Relaxed structures from a DFT study of Se on Si's site at the 30° Shockley partial in Si (Fd-3m)

They can include metastable forms and reference structures, such as a clean host or a free molecule. Learned potentials proposed many of the starting structures, and made any amorphous part.

The defect in the dipole's cell (SeSi575), relaxed in r2SCAN:
576
Lattice="20.5541 -18.8822 0.9265 19.5229 18.8822 -0.7957 0 0 15.3992" pbc="T T T"
Si 12.001 9.031 -0.315
Si 27.563 9.824 -0.265
Si 16.5 5.892 -0.152
Si 25.382 6.668 -0.176
Si 25.36 9.017 -0.185
Si 14.239 9.811 -0.199
Si 14.262 12.178 -0.178
Si 16.548 3.537 -0.087
Si 23.226 3.528 -0.074
Si 23.172 5.881 -0.126
Si 18.726 6.667 -0.123
Si 18.709 9.024 -0.137
Si 20.932 9.805 -0.133
Si 20.941 12.161 -0.104
Si 23.16 12.947 -0.131
Si 16.504 12.952 -0.113
Si 23.195 15.303 -0.065
Si 21.018 2.74 -0.049
Si 16.561 15.311 -0.04
Si 18.803 16.104 -0.016
Si 12.378 -0.409 0.139
Si 18.911 -0.395 0.079
Si 14.55 0.393 0.066
Si 21.117 0.386 0.059
Si 12.42 -2.776 0.265
Si 25.759 -2.746 0.251
Si 28.09 -6.659 0.404
Si 10.285 -6.034 0.434
Si 10.283 -3.726 0.436
Si 30.331 -3.443 0.445
Si 30.326 -5.834 0.505
Si 8.046 -6.727 0.555
Si 5.878 -2.775 0.671
Si 32.601 -2.717 0.831
Si 5.953 -0.394 0.849
Si 3.788 0.406 0.94
Si 39.552 -0.41 1.067
Si 37.361 0.395 1.12
Si 4.065 2.761 1.161
Si 6.332 3.531 1.244
Si 32.821 -0.376 1.283
Si 6.377 5.896 1.32
Si 33.115 3.608 1.433
Si 33.132 5.946 1.479
Si 8.627 6.65 1.52
Si 28.7 6.716 1.608
Si 28.683 9.054 1.63
Si 10.879 9.842 1.58
Si 9.186 -0.624 1.717
Si 10.95 2.696 1.68
Si 30.906 2.873 1.651
Si 13.137 5.881 1.681
Si 26.505 5.894 1.737
Si 15.361 9.031 1.74
Si 13.174 3.518 1.762
Si 26.548 3.541 1.787
Si 19.843 5.88 1.81
Si 15.368 6.67 1.759
Si 22.06 6.662 1.8
Si 22.038 9.015 1.788
Si 17.593 9.809 1.786
Si 24.254 9.797 1.751
Si 24.254 12.146 1.776
Si 17.609 12.168 1.815
Si 19.838 12.951 1.831
Si 28.83 -0.378 1.943
Si 24.478 0.389 1.937
Si 17.677 2.748 1.859
Si 24.349 2.743 1.851
Si 19.896 3.526 1.866
Si 19.888 15.308 1.902
Si 22.114 16.104 1.884
Si 15.595 -0.396 2.038
Si 22.272 -0.401 1.975
Si 11.246 0.369 2.037
Si 17.799 0.398 1.999
Si 17.963 -16.118 2.095
Si 20.189 -15.322 2.078
Si 20.238 -12.964 2.147
Si 20.175 -3.53 2.108
Si 15.722 -2.75 2.124
Si 22.394 -2.753 2.115
Si 15.82 -12.157 2.202
Si 22.466 -12.178 2.169
Si 15.815 -9.808 2.225
Si 22.488 -9.818 2.195
Si 18.03 -9.025 2.183
Si 24.718 -9.038 2.247
Si 18.013 -6.672 2.176
Si 24.71 -6.676 2.22
Si 13.566 -5.904 2.239
Si 20.228 -5.885 2.162
Si 13.525 -3.551 2.19
Si 26.904 -3.526 2.218
Si 11.381 -9.065 2.345
Si 26.942 -5.889 2.302
Si 9.169 -2.884 2.328
Si 29.128 -2.704 2.3
Si 30.891 0.614 2.263
Si 29.205 -9.85 2.403
Si 11.371 -6.727 2.369
Si 31.453 -6.658 2.464
Si 6.942 -5.957 2.5
Si 6.961 -3.619 2.547
Si 33.702 -5.905 2.663
Si 33.746 -3.541 2.738
Si 7.256 0.366 2.697
Si 36.014 -2.775 2.818
Si 2.718 -0.409 2.859
Si 0.527 0.395 2.912
Si 36.29 -0.42 3.039
Si 34.125 0.381 3.131
Si 7.478 2.707 3.151
Si 34.199 2.763 3.308
Si 32.027 6.716 3.423
Si 9.748 3.435 3.537
Si 29.791 3.716 3.543
Si 9.754 5.827 3.478
Si 29.787 6.024 3.544
Si 11.995 9.032 3.534
Si 11.989 6.651 3.579
Si 27.581 9.809 3.585
Si 14.317 2.738 3.727
Si 27.653 2.767 3.714
Si 16.495 5.885 3.7
Si 23.183 5.88 3.722
Si 18.721 6.664 3.727
Si 25.393 6.672 3.671
Si 18.708 9.022 3.713
Si 25.368 9.022 3.665
Si 14.233 9.815 3.652
Si 20.932 9.805 3.717
Si 14.254 12.184 3.677
Si 20.946 12.163 3.744
Si 23.168 12.949 3.717
Si 16.497 12.953 3.742
Si 27.696 0.4 3.839
Si 21.026 2.741 3.799
Si 16.543 3.527 3.765
Si 23.234 3.526 3.774
Si 16.548 15.313 3.819
Si 23.216 15.307 3.78
Si 18.788 16.104 3.841
Si 18.951 -0.388 3.912
Si 25.524 -0.4 3.911
Si 14.438 0.388 3.947
Si 21.159 0.389 3.896
Si 21.276 -16.12 3.993
Si 16.883 -15.317 4.044
Si 23.519 -15.328 4.02
Si 16.844 -3.533 4.047
Si 19.049 -2.739 4.018
Si 12.225 -0.428 4.046
Si 16.915 -12.96 4.108
Si 23.579 -12.966 4.091
Si 19.134 -12.175 4.08
Si 19.136 -9.818 4.101
Si 21.351 -9.021 4.098
Si 21.348 -6.669 4.092
Si 16.894 -5.885 4.096
Si 23.576 -5.895 4.128
Si 23.525 -3.54 4.062
Si 12.414 -2.773 4.121
Si 25.746 -2.747 4.105
Si 25.819 -12.187 4.165
Si 12.5 -9.835 4.24
Si 25.847 -9.821 4.181
Si 14.7 -9.026 4.154
Si 14.686 -6.678 4.151
Si 28.092 -9.038 4.303
Si 28.096 -6.659 4.251
Si 10.243 -5.915 4.292
Si 10.224 -3.554 4.299
Si 30.345 -3.452 4.288
Si 8.045 -6.727 4.407
Si 30.334 -5.84 4.351
Si 5.919 -2.793 4.514
Si 6.133 -0.431 4.636
Si 32.63 -2.736 4.66
Si 3.925 0.389 4.744
Si 30.936 0.611 4.718
Si 32.986 -0.405 5.029
Si 39.492 -0.41 4.957
Si 37.299 0.392 5.023
Si 4.086 2.752 5.001
Si 6.347 3.518 5.078
Si 6.39 5.887 5.161
Si 33.134 3.611 5.254
Si 33.14 5.949 5.323
Si 30.933 2.864 5.373
Si 8.634 6.648 5.367
Si 10.879 9.844 5.432
Si 10.922 2.682 5.545
Si 13.127 5.87 5.534
Si 28.697 6.721 5.507
Si 28.687 9.057 5.505
Si 13.158 3.503 5.616
Si 26.542 3.545 5.638
Si 26.5 5.897 5.594
Si 15.361 6.662 5.609
Si 22.062 6.661 5.646
Si 15.357 9.025 5.586
Si 22.038 9.014 5.637
Si 17.591 9.804 5.634
Si 24.253 9.795 5.6
Si 24.25 12.144 5.63
Si 28.987 -0.358 5.692
Si 17.683 2.746 5.707
Si 24.344 2.743 5.709
Si 19.9 3.526 5.713
Si 19.845 5.88 5.658
Si 17.612 12.163 5.661
Si 19.842 12.95 5.677
Si 19.896 15.307 5.745
Si 22.123 16.106 5.724
Si 15.63 -0.399 5.844
Si 17.826 0.394 5.821
Si 24.443 0.389 5.832
Si 20.181 -15.327 5.934
Si 22.57 -9.872 5.9
Si 22.246 -0.403 5.853
Si 17.952 -16.121 5.954
Si 20.233 -12.97 5.998
Si 15.827 -12.156 6.047
Si 22.464 -12.202 6.024
Si 18.014 -9.013 6.009
Si 18.002 -6.665 6.024
Si 20.213 -5.877 5.992
Si 13.532 -3.555 6.039
Si 20.17 -3.524 5.957
Si 15.728 -2.753 5.966
Si 22.39 -2.757 5.968
Si 11.089 0.349 5.987
Si 15.807 -9.807 6.072
Si 24.745 -9.023 6.1
Si 24.723 -6.664 6.065
Si 13.573 -5.907 6.083
Si 26.956 -5.878 6.147
Si 26.921 -3.51 6.062
Si 29.156 -2.69 6.136
Si 11.386 -9.068 6.173
Si 11.377 -6.731 6.171
Si 29.208 -9.853 6.253
Si 31.447 -6.656 6.319
Si 9.143 -2.874 6.305
Si 6.936 -5.96 6.355
Si 6.944 -3.623 6.425
Si 33.692 -5.898 6.522
Si 33.731 -3.531 6.605
Si 35.994 -2.768 6.678
Si 2.779 -0.407 6.656
Si 0.586 0.396 6.722
Si 7.091 0.393 6.651
Si 36.152 -0.404 6.935
Si 9.142 -0.621 6.961
Si 33.944 0.417 7.044
Si 7.449 2.723 7.022
Si 34.156 2.778 7.166
Si 9.748 5.832 7.333
Si 32.032 6.717 7.271
Si 9.733 3.443 7.393
Si 29.852 3.545 7.379
Si 29.833 5.905 7.386
Si 11.986 6.652 7.43
Si 11.996 9.032 7.384
Si 27.566 9.824 7.435
Si 16.5 5.889 7.548
Si 25.383 6.668 7.523
Si 25.363 9.017 7.515
Si 14.236 9.811 7.5
Si 14.26 12.178 7.521
Si 27.851 0.42 7.633
Si 14.33 2.738 7.574
Si 27.661 2.765 7.556
Si 16.55 3.533 7.613
Si 23.226 3.527 7.626
Si 23.173 5.88 7.574
Si 18.726 6.667 7.576
Si 18.708 9.023 7.563
Si 20.931 9.805 7.566
Si 20.94 12.161 7.596
Si 23.159 12.947 7.569
Si 16.502 12.952 7.586
Si 23.194 15.304 7.635
Si 25.638 -0.395 7.73
Si 21.018 2.738 7.651
Si 16.56 15.311 7.659
Si 18.802 16.104 7.684
Si 21.29 -16.117 7.839
Si 12.379 -0.41 7.84
Si 18.912 -0.398 7.778
Si 14.55 0.391 7.766
Si 21.118 0.384 7.758
Si 16.859 -15.325 7.899
Si 23.532 -15.331 7.862
Si 23.589 -12.973 7.94
Si 19.132 -12.2 7.935
Si 18.962 -9.872 7.949
Si 21.348 -6.486 7.941
Si 16.836 -3.534 7.902
Si 23.533 -3.531 7.912
Si 19.045 -2.752 7.876
Si 16.902 -12.965 7.963
Si 25.83 -12.195 8.007
Si 25.858 -9.825 8.032
Si 14.706 -9.03 8.013
Se 21.366 -9.028 7.968
Si 14.678 -6.681 8.007
Si 16.888 -5.887 7.954
Si 23.608 -5.888 7.979
Si 12.422 -2.778 7.965
Si 25.765 -2.744 7.952
Si 12.493 -9.818 8.094
Si 28.09 -6.66 8.105
Si 10.287 -6.035 8.134
Si 10.284 -3.726 8.136
Si 30.33 -3.443 8.145
Si 28.094 -9.04 8.152
Si 30.326 -5.835 8.206
Si 8.048 -6.727 8.255
Si 5.878 -2.775 8.371
Si 32.6 -2.718 8.531
Si 5.953 -0.393 8.549
Si 3.788 0.407 8.641
Si 39.551 -0.41 8.767
Si 37.36 0.395 8.82
Si 4.067 2.76 8.865
Si 6.334 3.529 8.943
Si 32.82 -0.377 8.983
Si 6.382 5.894 9.021
Si 33.116 3.607 9.133
Si 33.134 5.947 9.179
Si 8.63 6.65 9.22
Si 28.701 6.717 9.308
Si 28.687 9.055 9.33
Si 10.882 9.843 9.283
Si 9.186 -0.624 9.416
Si 10.95 2.695 9.38
Si 30.907 2.874 9.351
Si 13.137 5.882 9.381
Si 26.505 5.895 9.436
Si 15.359 9.031 9.438
Si 24.254 9.797 9.45
Si 13.174 3.519 9.461
Si 26.548 3.542 9.487
Si 19.843 5.88 9.51
Si 15.368 6.67 9.458
Si 22.06 6.662 9.5
Si 22.038 9.015 9.487
Si 17.592 9.809 9.485
Si 24.254 12.146 9.475
Si 17.608 12.168 9.514
Si 19.838 12.952 9.53
Si 28.831 -0.377 9.643
Si 24.479 0.388 9.637
Si 17.679 2.745 9.56
Si 24.35 2.742 9.55
Si 19.897 3.525 9.566
Si 19.888 15.309 9.601
Si 22.113 16.105 9.584
Si 15.595 -0.398 9.74
Si 22.273 -0.402 9.675
Si 11.246 0.369 9.736
Si 17.801 0.392 9.701
Si 17.963 -16.119 9.797
Si 20.19 -15.326 9.779
Si 20.177 -3.527 9.811
Si 15.723 -2.752 9.827
Si 22.397 -2.756 9.818
Si 20.239 -12.969 9.854
Si 15.823 -12.158 9.905
Si 22.475 -12.211 9.871
Si 15.813 -9.81 9.929
Si 18.024 -9.016 9.909
Si 18.007 -6.667 9.88
Si 24.72 -6.674 9.925
Si 13.569 -5.904 9.942
Si 20.219 -5.88 9.89
Si 13.525 -3.551 9.892
Si 26.907 -3.525 9.92
Si 11.386 -9.064 10.048
Si 24.76 -9.032 9.952
Si 26.95 -5.887 10.005
Si 9.17 -2.884 10.027
Si 29.129 -2.703 10.001
Si 30.891 0.615 9.963
Si 22.599 -9.89 10.063
Si 29.209 -9.85 10.107
Si 11.374 -6.727 10.07
Si 31.454 -6.657 10.165
Si 6.942 -5.958 10.199
Si 6.962 -3.619 10.246
Si 33.703 -5.904 10.364
Si 33.746 -3.54 10.439
Si 7.257 0.366 10.398
Si 36.014 -2.775 10.518
Si 2.717 -0.409 10.56
Si 0.526 0.396 10.612
Si 36.29 -0.42 10.739
Si 34.125 0.382 10.831
Si 7.478 2.707 10.852
Si 34.199 2.763 11.008
Si 32.027 6.717 11.123
Si 9.748 3.435 11.237
Si 29.792 3.716 11.243
Si 9.755 5.827 11.179
Si 29.787 6.025 11.244
Si 11.997 9.033 11.235
Si 11.989 6.652 11.279
Si 27.581 9.809 11.284
Si 14.317 2.738 11.427
Si 27.653 2.768 11.413
Si 16.495 5.885 11.399
Si 23.183 5.88 11.422
Si 18.722 6.665 11.426
Si 25.393 6.672 11.37
Si 18.708 9.022 11.411
Si 25.368 9.022 11.364
Si 14.235 9.815 11.352
Si 20.932 9.806 11.415
Si 14.255 12.184 11.377
Si 20.946 12.163 11.443
Si 23.168 12.949 11.416
Si 16.497 12.954 11.442
Si 27.697 0.401 11.539
Si 21.026 2.741 11.499
Si 16.543 3.528 11.465
Si 23.235 3.526 11.474
Si 16.549 15.313 11.519
Si 23.216 15.307 11.479
Si 18.789 16.105 11.541
Si 18.954 -0.391 11.618
Si 25.524 -0.4 11.611
Si 14.438 0.389 11.647
Si 21.16 0.388 11.597
Si 21.277 -16.119 11.697
Si 16.883 -15.316 11.745
Si 23.521 -15.331 11.725
Si 19.052 -2.744 11.729
Si 12.225 -0.427 11.746
Si 16.916 -12.96 11.811
Si 23.581 -12.97 11.804
Si 19.136 -12.174 11.786
Si 19.143 -9.817 11.816
Si 21.361 -9.025 11.839
Si 21.352 -6.671 11.807
Si 16.897 -5.888 11.807
Si 23.58 -5.896 11.832
Si 16.845 -3.535 11.752
Si 23.527 -3.541 11.766
Si 12.414 -2.773 11.823
Si 25.747 -2.747 11.806
Si 25.821 -12.186 11.861
Si 12.503 -9.834 11.945
Si 25.862 -9.819 11.894
Si 14.705 -9.027 11.866
Si 14.688 -6.678 11.855
Si 28.102 -9.038 12.01
Si 28.1 -6.658 11.956
Si 10.243 -5.914 11.992
Si 10.224 -3.553 12
Si 30.347 -3.452 11.989
Si 8.045 -6.727 12.107
Si 30.336 -5.84 12.052
Si 5.919 -2.793 12.213
Si 6.133 -0.431 12.336
Si 32.631 -2.734 12.361
Si 3.925 0.389 12.446
Si 30.936 0.611 12.418
Si 32.987 -0.404 12.729
Si 39.492 -0.409 12.658
Si 37.299 0.394 12.723
Si 4.087 2.751 12.707
Si 6.347 3.52 12.778
Si 6.388 5.889 12.861
Si 33.133 3.612 12.954
Si 33.139 5.95 13.024
Si 30.933 2.864 13.073
Si 8.634 6.648 13.066
Si 10.884 9.844 13.136
Si 10.922 2.682 13.245
Si 13.128 5.871 13.234
Si 28.696 6.721 13.207
Si 28.684 9.057 13.205
Si 13.158 3.504 13.315
Si 26.541 3.545 13.338
Si 26.499 5.897 13.294
Si 15.362 6.663 13.308
Si 22.062 6.662 13.345
Si 15.359 9.025 13.286
Si 22.037 9.014 13.335
Si 17.592 9.804 13.333
Si 24.252 9.795 13.299
Si 24.25 12.143 13.329
Si 28.987 -0.358 13.392
Si 17.682 2.749 13.407
Si 24.344 2.743 13.409
Si 19.899 3.527 13.413
Si 19.845 5.881 13.357
Si 17.613 12.163 13.36
Si 19.843 12.95 13.376
Si 19.896 15.307 13.444
Si 22.124 16.104 13.424
Si 15.63 -0.397 13.544
Si 17.826 0.397 13.522
Si 24.443 0.389 13.532
Si 20.181 -15.321 13.635
Si 22.246 -0.402 13.554
Si 17.954 -16.119 13.655
Si 20.235 -12.963 13.704
Si 15.825 -12.154 13.749
Si 22.463 -12.174 13.72
Si 18.034 -9.023 13.742
Si 18.013 -6.671 13.73
Si 20.228 -5.887 13.723
Si 13.532 -3.554 13.74
Si 20.173 -3.533 13.664
Si 15.729 -2.751 13.669
Si 22.39 -2.754 13.67
Si 11.089 0.351 13.687
Si 15.819 -9.806 13.778
Si 22.489 -9.816 13.751
Si 24.723 -9.031 13.795
Si 24.718 -6.669 13.773
Si 13.572 -5.907 13.784
Si 26.953 -5.878 13.847
Si 26.92 -3.511 13.763
Si 29.156 -2.69 13.835
Si 11.383 -9.068 13.873
Si 11.376 -6.731 13.872
Si 29.215 -9.852 13.958
Si 31.45 -6.656 14.02
Si 9.143 -2.873 14.005
Si 6.936 -5.96 14.054
Si 6.943 -3.623 14.125
Si 33.695 -5.898 14.223
Si 33.733 -3.53 14.305
Si 35.996 -2.766 14.379
Si 2.778 -0.408 14.357
Si 0.586 0.396 14.422
Si 7.091 0.395 14.351
Si 36.153 -0.402 14.635
Si 9.142 -0.62 14.66
Si 33.946 0.419 14.743
Si 7.449 2.725 14.722
Si 34.158 2.782 14.865
Si 9.747 5.832 15.033
Si 32.029 6.716 14.971
Si 9.733 3.444 15.093
Si 29.851 3.543 15.079
Si 29.83 5.904 15.086
Si 11.986 6.652 15.13
Si 27.85 0.418 15.332
Si 14.33 2.74 15.272
Si 27.66 2.764 15.256
Si 25.637 -0.397 15.43
Si 21.289 -16.117 15.539
Si 16.861 -15.319 15.599
Si 23.529 -15.324 15.562
Si 23.581 -12.964 15.64
Si 19.128 -12.174 15.635
Si 16.838 -3.535 15.602
Si 23.531 -3.534 15.611
Si 19.045 -2.747 15.576
Si 16.907 -12.961 15.661
Si 25.823 -12.191 15.706
Si 19.143 -9.817 15.659
Si 25.846 -9.821 15.731
Si 14.702 -9.031 15.711
Si 21.364 -9.028 15.669
Si 14.68 -6.682 15.706
Si 21.354 -6.672 15.65
Si 16.889 -5.889 15.654
Si 23.58 -5.891 15.679
Si 12.49 -9.819 15.792
Si 28.087 -9.039 15.85
